DFT results

We ran rev-vdW-DF2//r2SCAN+rVV10 on the etch step (*Ge)SiH3 + HCl(g) → *GeH + SiH3Cl(g) (HCl breaking the last Si-Ge back bond) on H/Ge(111) at a coverage of one H on every top-layer Ge atom (1.25 nm² cell) (remark: r2SCAN+rVV10 missed its lab check on barriers) and found that its activation barrier (from the adsorbed state) is 1.26 eV, its transition-state energy (relative to the separated reactants) is 1.08 eV, its reverse barrier (from the adsorbed products) is 1.68 eV and its overall barrier (largest rise from any state to a later one, desorption included) is 1.26 eV.